Calculated properties

- ordered ZnS0.4Se0.4Te0.2 (R3m): MACE-MPA-0 (machine-learned potential) C44 20.36 GPa, Poisson's ratio (Voigt–Reuss–Hill average) 0.307, vL (polycrystal) 4.280 km s⁻¹, polycrystalline transverse sound velocity 2.258 km s⁻¹, Debye temperature ΘD from the average sound velocity 262.7 K
- Ca2CdZnSe4 (Amm2): r2SCAN+D4 lowest q = 0 optical phonon frequency ν_opt (minus sign if imaginary) 31.10 1/cm, mean electronic dielectric constant ε∞ 4.914, orientationally averaged refractive index in the long-wavelength limit 2.217
- AuBiTe2 (R-3m), keeping the InBiTe2 lattice: AM05 near-Fermi-level density of states (DOS, window half-width ≈ 0.2 eV) 0.477 states/eV per atom, average Fermi velocity 6.282 10⁵ m/s
- Sr4Sb2O (I4mm), biaxially strained by +2.4% in the (001) plane: r²SCAN (remark: doubtful: two programs disagree under PBEsol) mean electronic dielectric constant ε∞ 7.133, orientationally averaged refractive index in the long-wavelength limit 2.671
- NbVO5 (Pmn21), ε_biax = +2.4% in the (001) plane, all other strains zero: PET-MAD-S 1.6 (machine-learned potential) elastic strain energy 10.00 meV/atom, mean biaxial stress (tension positive) 4.741 GPa
- epsilon-FeSi-type NiSi, +2.4% [111] uniaxial strain, lateral dimensions fixed: PET-OMat-S (machine-learned potential) lowest q = 0 optical phonon frequency ν_opt (minus sign if imaginary) 109.6 1/cm
- Cd4SSeTe2 (P-42m): PET-MAD-S 1.6 (machine-learned potential) formation energy from the elements -0.7 eV per atom
- Zr2Sb2S (I4/mmm): r²SCAN volume 38 A^3/atom
- ordered Hg0.5Zn0.5Se0.5Te0.5 (R3m): HSE formation energy from the elements -0.5 eV per atom
- Ba4SeTe3 (Pmmm), -0.8% biaxial strain in the (001) plane: GGA-PBEsol volume 40 A^3/atom
- LaYAl2In2 (P-3m1), keeping the LaYZn2In2 lattice: GGA-PBEsol ρ0λ along c 12.92 10⁻¹⁶ Ω m²
- InB2AlN4 (I-4): GGA-PBEsol harmonic average of the effective mass of holes over crystal directions 1.202 m₀, Hill shear modulus 147.6 GPa, VRH-averaged elastic modulus E 369.4 GPa, C11 451.0 GPa, C12 153.3 GPa
- Hf2Al (I4/mcm): GGA-PBEsol near-Fermi-level density of states (DOS, window half-width ≈ 0.2 eV) 1.039 states/eV per atom
- YRu2GeSi (I4mm), ε_biax = +3% in the (001) plane, all other strains zero: r²SCAN elastic strain energy 34.31 meV/atom, mean biaxial stress (tension positive) 10.10 GPa
- MgLaPt (P4/nmm): GGA-PBEsol (remark: without LO-TO splitting) highest phonon wavenumber at q = 0 (without LO–TO splitting) 291 1/cm
- rhombohedral LaGaO3 (R-3c), +2.4% biaxial strain in the (0001) plane: r²SCAN static dielectric constant κ 34; vs experimental value: unstrained LaGaO3 (orthorhombic, Pnma): static permittivity 25 (at 1 MHz)